Pt(MeCp)Me3 adsorbed on Mo(110), with half a layer of O in threefold hollows (2×1) (coverage 0.89 × 10¹⁴ cm⁻², molecular state) was studied in r2SCAN+rVV10, where its net Bader charge of the adsorbate equals 0.14 e and its adsorption-induced work function change equals -0.70 eV.